crystal	symmetry	system	method	theoretical energy gap [eV]	measured
Sr$_{2}$ZrSnO$_{6}$	P4/mmm	-	optB88-vdW	3.89	-
CoAlO$_{3}$	R$\bar{3}$	-	MS2	2.74	-
NaCsGeF$_{6}$	F$\bar{4}$3m	-	HSE06@PBE	8.21	-
Cd5S4Se	Cm	+1% biaxial strain in the (010) plane	PBE0@PBE	2.36	-
AlB2N3	R-3c	-	vdW-DF2	3.12	-
Ga$_{2}$Al$_{2}$N$_{3}$P	Pm	-	GW (G0W0 from PBE)	1.47	-
SnSi$_{3}$C$_{2}$Ge$_{2}$	Cm	-2% [001] uniaxial strain	GFN1-xTB (tight binding)	0.00	-
rutile SnO$_{2}$	P4$_{2}$/mnm	starting from the rutile prototype	GW (G0W0 from PBE)	1.86	band gap = 3.6 eV (n-type)
Ag$_{2}$CuAl	P4/mmm	-	PBE	0.00	-
TiAsCl	P3m1	-	optB88-vdW	0.76	-
AgNO$_{2}$	Imm2	+1.2% [100] uniaxial strain	HSE06@PBE	2.82	-
GePb$_{8}$C	Imm2	-	PBEsol	0.00	-
Hf$_{2}$ZrTiO$_{8}$	Pmm2	under an applied pressure of 4.5 GPa	SCAN	3.13	-
InAl$_{2}$As$_{2}$Bi	P3m1	-	HSE06+D3(BJ)	0.00	-
SiGe	R3m	-3% isotropic strain within the (11$\bar{2}$0) plane	GFN1-xTB (tight binding)	0.00	Si0.5Ge0.5 (alloy, amorphous): optical gap = 1.43 eV (film, hydrogenated a-Si,Ge:H, about 50 at.% Ge, magnetron sputtered, Tauc plot)
GeSi$_{3}$O$_{8}$	Pmmm	-	HSE06	6.01	-